Simulation summary

| Compound | Space group | System | Theory | Remark | Result |
|---|---|---|---|---|---|
| Ga6AlP2As5 | Cm | -0.5% uniaxial strain along [100] | SevenNet-l3i5 (machine-learned potential) | - | volume per atom 22.8 Å³/atom |
| MoS₂Se₂V | P3m1 | in the NbMoS₂Se₂ lattice | DFT (PBE) | - | calculated energy gap 0.00 eV |
| HfO₄Te | Cmmm | - | HSE06@PBE | - | calculated minimum vertical band gap 2.804 eV |
| Hf2ZrNb2N5 | Immm | +0.75% biaxial strain in the (001) plane | PET-OMAD-S (machine-learned potential) | - | energy relative to the unstrained structure 1.759 meV per atom; average in-plane stress (tensile positive) 3.301 GPa |
| AgCl₆Cs₂Y | Fm3̄m | ε_[001] = +1.5%, uniaxial | PET-MAD-S 1.6 (machine-learned potential) | - | volume per atom 31.1 Å³/atom |
| AuAlI4 | C2/m | at 3 GPa | PBE+D3(BJ) | - | b-axis lattice constant 3.937 angstrom; density 6.854 g/cm3; average nearest-neighbor distance at the 6-coordinate Al site 2.756 angstrom |
| calcium iridate | I4/mcm | - | r2SCAN meta-GGA | - | D(E) averaged from about 0.2 eV below to about 0.2 eV above E_F 0.496 states/eV per atom |
| PbScY | I4/mmm | - | DFT (PBEsol) | - | heat of formation -0.51 eV atom⁻¹ |
| In₄NP₃ | R3m | - | BLYP | doubtful: it includes the strain energy of another functional's geometry | heat of formation -0.09 eV atom⁻¹ |
| ordered W₀.₁₂₅Mo₀.₈₇₅N | P6̄m2 | - | DFT (PBEsol) | - | lattice parameter along the a axis 2.833 angstrom; c-axis length 22.64 angstrom; density 10.21 g/cm3; average nearest-neighbor distance 2.143 angstrom; shortest center-to-vertex distance in the Mo coordination polyhedron 2.129 angstrom; maximum first-shell bond length around molybdenum 2.226 angstrom |
| BiO₆Sr₂Ta | P4/mmm | - | PW91 | - | D(E) averaged from about 0.2 eV below to about 0.2 eV above E_F 0.087 states/eV per atom |
| ordered InSe₀.₅S₀.₅ | R3m | (0001) plane strained biaxially by +2.25% | r2SCAN+D3(BJ) | - | calculated energy gap 0.44 eV |